DFT results

compound & theory & remark & result \\
\hline
S$_{72}$Ge$_{18}$Si$_{10}$ glass & hybrid DFT (HSE06) & a learned potential made the glass & computed band gap excluding tail states 3.29 eV \\
Si$_{0.54}$Al$_{0.24}$Y$_{0.22}$O$_{1.33}$N$_{0.29}$ glass & DFT (r2SCAN) & a learned potential made the glass & ε(0) 8.37 \\
amorphous Pb50Ba20Te30 oxide & DFT (r2SCAN) & a learned potential made the glass & ε(0) 15.1 \\
Si$_{0.68}$Y$_{0.2}$Al$_{0.12}$O$_{1.34}$N$_{0.33}$ glass & r²SCAN+rVV10 & a learned potential made the glass & ρ 3.234 g/cc; Young's modulus (Y) 114 GPa; average number of nearest neighbors per cation 4.54; bond length averaged over all bonds 1.876 Å; E$_{form}$ -2.75 eV per atom \\
Si$_{0.92}$H$_{0.08}$ glass (density 2.414 g/cm³) & r²SCAN+rVV10 & a learned potential made the glass & Young's modulus (Y) 118 GPa; average coordination number 4.01; bond length averaged over all bonds 2.331 Å; E$_{form}$ 0.265 eV per atom; pressure (p) 3.9 GPa \\
amorphous Co77Si13P10 & DFT (r2SCAN) & a learned potential made the glass & ρ 7.920 g/cc; average coordination number 12.1; bond length averaged over all bonds 2.487 Å; E$_{form}$ -0.115 eV per atom \\
Te$_{67}$Si$_{17}$Ge$_{16}$ glass & DFT (r2SCAN) & a learned potential made the glass & ε(0) 16.0 \\
SiO$_2$-K$_2$O-Na$_2$O glass (molar ratio 66.7:20:13.3) & DFT (r2SCAN) & a learned potential made the glass & ε(0) 6.05 \\
Se$_{45}$Si$_{29}$Ge$_{26}$ glass & r²SCAN with HSE06's shift & a learned potential made the glass; this method failed a lab check: Tauc gap, between like materials & computed Tauc optical gap 1.20 eV \\
amorphous Ge15As13Sn6Se66 & r²SCAN+rVV10 & a learned potential made the glass & ρ 4.344 g/cc; Young's modulus (Y) 14.5 GPa; average coordination number 2.56; bond length averaged over all bonds 2.428 Å; E$_{form}$ -0.155 eV per atom \\
ZrO$_2$-Bi$_2$O$_3$-TiO$_2$ glass (molar ratio 58.8:17.6:23.5) & r²SCAN with HSE06's shift & a learned potential made the glass & computed Tauc optical gap 3.94 eV; n (λ = 633 nm) 2.273 \\
Se$_{40}$Sb$_{36}$Ge$_{24}$ glass & r²SCAN with HSE06's shift & a learned potential made the glass & n (λ = 1550 nm) 4.361 \\